ZrTiPd2Cu2Al2 (space group P-4m2) / r2SCAN / shear modulus of elasticity 45.4 GPa / modulus of elasticity 124 GPa / Poisson's ratio 0.37 / mass density 7.36 g/cm3 / bulk modulus 155 GPa / universal anisotropy index A^U 1.7